DFT results

1. Ba3Sr4Ca2Mg6Cu6P12 [P-3]: HSE06 magnetic moment 0.00 μB/atom